DFT results

r2SCAN gives Sr2MnZrO6 [R-3, No. 148] a ΔH_f of -3.11 eV/atom.

r2SCAN predicts that CrSiP2N6 [Cm, No. 8] has a ΔH_f of -0.58 eV/atom.

HSEsol gives K2AgRhCl6 [P21/c] a ΔH_f of -1.34 eV/atom.

r2SCAN gives GdHfB8 [Cmmm, No. 65] a ΔH_f of -0.48 eV/atom.

PBE predicts that Sc3Ni4Sb4 [I-42m, No. 121] has a ΔH_f of -0.63 eV/atom.

r2SCAN gives Zn2InAlO5 [P63mc] a ΔH_f of -2.14 eV/atom.

PBE gives Ta5MoB4 [Pmmm] a ΔH_f of -0.67 eV/atom.

As measured, RbSH (R-3m) has a formation enthalpy of -268.2 kJ/mol (298 K). r2SCAN gives RbSH [P21/m] a ΔH_f of -0.91 eV/atom.